DFT results

PBEsol gives a 2D sheet of BiSbSe2Te (uniaxial strain ε_xx = +1%, x ∥ shortest lattice vector) a valence band maximum below the vacuum level of 5.60 eV.

HSE03 gives a 2D sheet of In3SbSe6 (in the unit cell of Bi3SbSe6) (remark: doubtful) a valence band maximum below the vacuum level of 5.98 eV.

PBE predicts that a 2D sheet of MoSe4W has a valence band maximum below the vacuum level of 5.21 eV.

PBE predicts that a sheet of CrCl3 has a valence band maximum below the vacuum level of 6.71 eV.

HSEsol predicts that a 2D sheet of Bi2Sb4Te9 has a valence band maximum below the vacuum level of 5.35 eV.

PBEsol gives a 2D sheet of gallium(II) telluride a valence band maximum below the vacuum level of 5.34 eV.

PBEsol gives a 2D sheet of cadmium(II) chloride (in-plane strain: -1%, biaxial) a valence band maximum below the vacuum level of 7.88 eV.

HSE06@PBE predicts that a 2D sheet of BiSb5Te9 (uniaxially strained in-plane by +2%, normal to a shortest lattice vector, remaining dimensions unchanged) has a valence band maximum below the vacuum level of 5.32 eV.

PBEsol predicts that a 2D sheet of As2Ga3N has a valence band maximum below the vacuum level of 4.73 eV.

PBEsol+D3 gives a 2D sheet of BiSbTe3 (in-plane strain: +2.4%, biaxial) a valence band maximum below the vacuum level of 5.23 eV.

LDA gives a sheet of In2TeSe (-1% biaxial strain in its plane) a valence band maximum below the vacuum level of 5.42 eV.

HSE06@PBE gives a 2D sheet of MgO3Sn2 (uniaxial Δa/a_0 = +4% at fixed transverse dimensions, with a the shortest lattice vector) a valence band maximum below the vacuum level of 5.51 eV.

PBE+D3(BJ) predicts that a 2D sheet of BiSbSe4Sn (remark: doubtful) has a valence band maximum below the vacuum level of 5.40 eV.

HSE06 gives a 2D sheet of S3Se3Sn2Ti (uniaxial strain ε_xx = +1%, x ∥ shortest lattice vector) (remark: doubtful) a valence band maximum below the vacuum level of 6.62 eV.

HSEsol predicts that a 2D sheet of gold monobromide (uniaxially strained in-plane by +6%, normal to a shortest lattice vector) has a valence band maximum below the vacuum level of 6.08 eV.

LDA gives a sheet of WSeTe (+0.75% uniaxial strain along a shortest lattice vector) (remark: doubtful) a valence band maximum below the vacuum level of 5.57 eV.

RPBE gives a sheet of InBr a valence band maximum below the vacuum level of 4.86 eV.

PBE predicts that a 2D sheet of GeS8Sn3 has a valence band maximum below the vacuum level of 6.96 eV.

PBE gives a 2D sheet of tungsten disulphide (in-plane strain: +2%, biaxial) a valence band maximum below the vacuum level of 5.58 eV.

RPBE gives a 2D sheet of MoSeTe (remark: doubtful) a valence band maximum below the vacuum level of 4.69 eV.

revTPSS gives a 2D sheet of hafnium nitride bromide (in-plane strain: +1%, biaxial) a valence band maximum below the vacuum level of 6.19 eV.

revPBE predicts that a sheet of GeSb2SeTe3 (remark: doubtful) has a valence band maximum below the vacuum level of 5.00 eV.

PBEsol+D3+SOC predicts that a sheet of InSbTe3 (remark: doubtful) has a valence band maximum below the vacuum level of 4.74 eV.

PBE predicts that a sheet of InGaS2 (remark: doubtful) has a valence band maximum below the vacuum level of 6.10 eV.